PBEsol predicts that FeCoNi2 (space group Pmma) has a V/N of 10.6 Å3/atom.
PBE gives In4PAs3 (space group I-42m) a density of 5.153 g/cm3, an avg. NN distance rNN of 2.627 Å, an a of 6.131 Å, a c-axis lattice parameter of 12.26 Å and an avg. NN distance at the In site (4 neighbors) of 2.655 Å.
PBE gives Mg3CdZn2O6 (space group Cm, monoclinic) (-2% equibiaxial strain in (001)) a calculated energy band gap of 1.37 eV.
PBEsol gives MnVSb2Br2 (space group Pm) a maximum local spin moment of 3.207 Bohr magnetons.